Simulation summary

Within BLYP, LaPbSbO6 in P312 is found to have a calculated Eg of 1.79 eV.
Within r2SCAN, BaCa3Ge8 in R32 (-1.5% uniaxial strain along [0001]) (remark: without LO-TO splitting) is found to have a maximum zone-center phonon frequency (no LO-TO splitting) of 249 cm⁻¹.
NbCu2Al in P4mm was studied in r2SCAN, where its basal-plane ρλ equals 11.11 10⁻¹⁶ Ω m² and its ρλ figure of merit for c-axis transport equals 15.41 10⁻¹⁶ Ω m².
ZrTiNbN3 in P312 was studied in HISS, where its DOS within ~0.4 eV of EF equals 0.393 states/eV per atom.